Simulation summary

C2I9La5 [P-1] by r²SCAN+rVV10 → calculated band-gap energy 0.5 eV
BrCrCs2I4 [I4mm] by r²SCAN+U (remark: the magnetic order is undecided) → maximum local moment m_max 2.95 Bohr magnetons, saturation magnetization 0.00 T, ferromagnetic stabilization energy relative to the lowest competing magnetic order -1 meV per magnetic atom
GeNi5P2Sr [Cmcm] by DFT (r2SCAN) → magnetic moment per atom 0.0 Bohr magnetons per atom
BHMg2N2 [Imm2] by hybrid DFT (HSE06) → calculated band-gap energy 4.9 eV
Bi7Cs3 [R3] by DFT (PBE) → mass per unit volume 5.53 g cm⁻³, formation energy ΔEcp relative to the most competing phases 44 meV atom⁻¹, crystal binding energy relative to isolated atoms 2.20 eV per atom
B3IrW3 [Cmcm] by DFT (r2SCAN) → G-modulus 176 GPa, Young's modulus (Y) 454 GPa
CsP2Ru2 [I4/mmm] by DFT (r2SCAN) → heat of formation -0.7 eV per atom
BaMnRuSb2 [P4/nmm] by DFT (r2SCAN) → magnetic moment per atom 0.0 Bohr magnetons per atom
Li2Mg2V3F12 [P-31m], element: V by r²SCAN+U+V → average linear-response Hubbard U (r2SCAN) 5.36 eV, average metal–ligand intersite Hubbard V from linear response (r2SCAN) 1.47 eV
GeMgNa5Sb [P-6m2] by r²SCAN+rVV10 → V/N 26 Å3/atom
BiKZn [P63/mmc] by r²SCAN+rVV10 → V/N 33 Å3/atom
GaNi9 [P4/m] by DFT (PBE) → magnetic moment per atom 0.4 Bohr magnetons per atom